{"formula": "ZrHf₂S₆", "sg": "P3̄1m, trigonal", "xc": "rMS-RPBEl", "mean electron effective mass [electron masses]": 0.63}
{"formula": "Mg₂CdY₃Cu₃", "sg": "Amm2, orthorhombic", "xc": "HSEsol", "density of states within about 0.4 eV of the Fermi level [states/eV per atom]": 0.633, "energy of mixing from MgYCu and CdYCu in the P-62m structure [meV/atom]": -6.725}
{"formula": "SrRu₂BGe₂", "sg": "P4/mmm, tetragonal", "case": "Ba-on-Sr substitution (Ba_Sr), site fraction 1/4", "xc": "vdW-DF-cx", "density of states within about 0.4 eV of the Fermi level [states/eV per atom]": 0.431}
{"formula": "SrCu₂Se₂ (112̄0) surface", "sg": "P3̄m1, trigonal", "case": "4.1 Å slab", "xc": "DFT-r2SCAN", "ionization potential [eV]": 3.82}
{"formula": "Mo₈Ru (110) surface", "sg": "I4/mmm, tetragonal", "case": "6.6 Å slab", "xc": "HISS", "calculated band gap [eV]": 0.00}
{"formula": "InAl2", "sg": "P-3m1", "xc": "DFT-PBEsol", "density of states within about 0.2 eV of the Fermi level [states/eV per atom]": 0.425, "mean Fermi velocity [10⁵ m/s]": 13.04}
{"formula": "CsCuF₃", "sg": "I4/mcm, tetragonal", "xc": "DFT-r2SCAN", "lattice constant c [Å]": 7.842, "density [g/cm³]": 5.125, "mean distance to the nearest neighbour [Å]": 2.105, "mean distance from Cs to its 12 nearest neighbours [Å]": 3.110}
{"formula": "Au₃Cu₇ (100) surface", "sg": "C2/m, monoclinic", "case": "13.3 Å slab", "xc": "DFT-PBEsol", "remark": "doubtful", "density of states within about 0.2 eV of the Fermi level [states/eV per atom]": 0.260}
{"formula": "BaCu₂Ge", "sg": "C2/m, monoclinic", "xc": "HISS", "calculated band gap [eV]": 0.00}
{"formula": "BaAg₄Sb₂ (100) surface", "sg": "P4₂/mnm, tetragonal", "case": "12.7 Å slab", "xc": "r²SCAN+SOC", "surface energy [J/m²]": 0.55}
{"formula": "1T-stannic sulfide", "case": "Au-on-Sn substitution (Au_Sn), site fraction 1/9", "xc": "r²SCAN+rVV10", "substitution energy [eV]": 2.37}
{"formula": "Na2SiTeO6", "sg": "R3", "case": "Se substituting for Te, 1 in 4", "xc": "DFT-PBEsol", "calculated widest gap near the Fermi level [eV]": 3.035, "calculated gap between filled and empty levels [eV]": 3.035}